Simulation summary

When B20 nickel monosilicide is calculated with GGA-PBE, the mass per unit volume is 6.248 g/cm³, the mean NN distance is 2.365 angstrom, the a-axis lattice constant is 4.518 angstrom and the mean Ni-site bond distance (CN = 13) is 2.588 angstrom. When NiSi (B31 (MnP type), Pnma) is measured, the density is 5.86 g/cm³.
We ran GGA-PBEsol on SnGe3S4 (C2/m) and found that its average volume per atom is 20.2 Å³/atom.
When LaCuOS (lanthanum copper oxysulfide) (P4/nmm) is calculated with PBE+U, the conduction-band effective mass is 0.35 m_0.
When Mg2SnSiN4 (I-4) is calculated with PET-OMAD-S+D3(BJ) (machine-learned potential), the bulk modulus B0 is 154 GPa.
When Hf2TiP2O (I4/mmm) is calculated with SevenNet-0 (machine-learned potential), the arithmetic mean of the Voigt and Reuss shear moduli is 60.85 GPa, the modulus of elasticity (Hill average) is 160.3 GPa, the elastic stiffness constant C11 is 229.4 GPa, the elastic stiffness constant C12 is 156.4 GPa, the elastic stiffness constant C13 is 73.81 GPa and the elastic stiffness constant C33 is 253.7 GPa.
When Ca2WTeO8 (I-4) is calculated with HSE06@PBE, the calculated direct band gap is 4.837 eV.
When In4TeSeS2 (P3m1) is calculated with rev-vdW-DF2 (remark: doubtful: the gap is so narrow that the bands may be crossed or inverted), the calculated bandgap is 0.08 eV.
We ran GGA-PBEsol on TiBiFe2O6 (C2/m) (remark: not the ground state) and found that its magnetization M is 0.41 μB per atom.